Calculated properties

Within r²SCAN, BaInNbO5 (C2/c) is found to have a nearest neighbours (Nb–O) of 1.98 Å, a nearest neighbours (In–O) of 2.04 Å and a nearest neighbours (Ba–O) of 2.70 Å. Within r²SCAN, CrRuP (P-62m) is found to have a net magnetic moment of 0.3 μB per atom. Within r²SCAN, Mg6IrAu5 (Cmmm) is found to have an interband ε2 (0.5 eV) of 94, an interband ε2 (0.75 eV) of 54, an interband ε2 (1 eV) of 36, an interband ε2 (1.25 eV) of 28, an interband ε2 (1.5 eV) of 29 and an interband ε2 (2 eV) of 15. Within r²SCAN, Mo5Al (C2/m) is found to have a permittivity at 633 nm (ε1) of 4.2 and a permittivity at 633 nm (ε2) of 36.